optB88-vdW predicts that orthorhombic TiGeO4 [Cmmm] (under biaxial strain of +0.8% in the (001) plane) has a strain energy per atom of 1.408 meV/atom and a ⟨σ∥⟩ (tension positive) of 2.662 GPa. PBE predicts that tetragonal ordered Ge0.5Si2.5N4 [I-4] (under biaxial strain of +2.25% in the (100) plane) has a strain energy per atom of 10.90 meV/atom and a ⟨σ∥⟩ (tension positive) of 7.862 GPa. EAM (force field) gives orthorhombic Al3CuNiCo [Amm2] (applied [100]–[001] shear of +3%) a strain energy per atom of 2.373 meV/atom and a shear stress σs of 1.900 GPa. PBEsol predicts that RuRh3Co2 [C2/m] (+2.4% biaxial strain in the (001) plane, other dimensions held) (remark: doubtful) has a strain energy per atom of 26.66 meV/atom. SevenNet-0 (machine-learned potential) predicts that rhombohedral NbTaLi2O6 [R3] (under biaxial strain of +2% in the (0001) plane) has a strain energy per atom of 4.947 meV/atom and a ⟨σ∥⟩ (tension positive) of 3.481 GPa. LDA predicts that Ga3Al3N2P4 [Cm] (+0.8% biaxial strain in the (010) plane) has a strain energy per atom of 1.395 meV/atom and a ⟨σ∥⟩ (tension positive) of 1.768 GPa. PET-OMat-S (machine-learned potential) gives orthorhombic Ga4Ta3Zr3 [Amm2] (under biaxial strain of +1.6% in the (001) plane) a strain energy per atom of 7.423 meV/atom and a ⟨σ∥⟩ (tension positive) of 3.905 GPa. PET-OMat-S (machine-learned potential) gives orthorhombic VTi3O8 [C222] (uniaxially strained by -3% along [100]) a strain energy per atom of 5.088 meV/atom and a uniaxial tensile stress (negative in compression) of -4.503 GPa. RPBE predicts that tetragonal PbPt6Sb [P4/mmm] (uniaxially strained by -0.75% along [110]) has a strain energy per atom of 0.271 meV/atom and a uniaxial tensile stress (negative in compression) of -0.611 GPa. PET-OMAD-S+D3(BJ) (machine-learned potential) predicts that orthorhombic TiSO5 [Pnma] (applied [100]–[001] shear of +3%) has a strain energy per atom of 0.123 meV/atom and a shear stress σs of 0.681 GPa. SevenNet-l3i5 (machine-learned potential) predicts that orthorhombic Zr2SrBaO6 [Imm2] (uniaxially strained by +2.4% along [001]) has a strain energy per atom of 5.736 meV/atom and a uniaxial tensile stress (negative in compression) of 5.174 GPa. PBE predicts that B2 NiMn [Pm-3m] (+2% biaxial strain in the (001) plane) (remark: doubtful) has a strain energy per atom of 2.943 meV/atom. SevenNet-l3i5 (machine-learned potential) predicts that tetragonal MgNaKF4 [I4mm] (under biaxial strain of -1.2% in the (001) plane) has a strain energy per atom of 1.371 meV/atom and a ⟨σ∥⟩ (tension positive) of -1.308 GPa. PBEsol predicts that tetragonal ordered Sn0.5Ge0.5O2 [P-421m] (applied [100]–[001] shear of +2.25%) has a strain energy per atom of 1.802 meV/atom and a shear stress σs of 2.365 GPa. PET-MAD-S 1.6 (machine-learned potential) predicts that NbCr2Si6 [C222] (-2% biaxial strain in the (001) plane) has a strain energy per atom of 12.07 meV/atom and a ⟨σ∥⟩ (tension positive) of -7.954 GPa. rigid-ion Morse (force field) predicts that monoclinic SnGe2SiO8 [C2/m] ((001) in-plane biaxial strain of +1%, no out-of-plane cell relaxation) has a strain energy per atom of 3.830 meV/atom and a ⟨σ∥⟩ (tension positive) of 6.169 GPa. PET-OMAD-S (machine-learned potential) predicts that Sr2Hf2Pb2Bi [Cc] (+1.5% shear strain between [001] and [010]) has a strain energy per atom of 0.260 meV/atom and a shear stress σs of 0.208 GPa. PET-OMAD-S (machine-learned potential) predicts that orthorhombic ordered Zr0.5Ti0.5O2 [Cmmm] (applied [100]–[010] shear of +3%) has a strain energy per atom of 1.236 meV/atom and a shear stress σs of 1.176 GPa. SevenNet-0 (machine-learned potential) predicts that hexagonal Ni3Pd3GeSi2 [P-6] (under biaxial strain of -1% in the (0001) plane) has a strain energy per atom of 1.273 meV/atom and a ⟨σ∥⟩ (tension positive) of -1.616 GPa. GFN1-xTB (tight binding) predicts that monoclinic AlGa3In2N6 [Cm] (under biaxial strain of -1.2% in the (100) plane) has a strain energy per atom of 1.864 meV/atom and a ⟨σ∥⟩ (tension positive) of -1.778 GPa. PBE0 gives rhombohedral LuYO3 [R3c] (uniaxially strained by +0.75% along [11-20]) (remark: doubtful: it includes the strain energy of another functional's geometry) a strain energy per atom of -0.094 meV/atom. MACE-MPA-0 (machine-learned potential) gives orthorhombic CrTaO4 (chromium tantalate) [Cmmm] ((001) in-plane biaxial strain of -3%, no out-of-plane cell relaxation) a strain energy per atom of 31.80 meV/atom and a ⟨σ∥⟩ (tension positive) of -16.13 GPa. MACE-MPA-0+D3(BJ) (machine-learned potential) predicts that an atomically thin sheet of BiSbSTe2 (+1.5% in-plane biaxial strain) has a strain energy per atom of 2.748 meV/atom and an average in-plane stress σ2D (+ tensile, − compressive) of 0.931 N/m. RPBE predicts that trigonal ordered Mg0.5Zn0.5O [P3m1] (uniaxially strained by -1% along [1-100]) has a strain energy per atom of 0.507 meV/atom and a uniaxial tensile stress (negative in compression) of -1.200 GPa.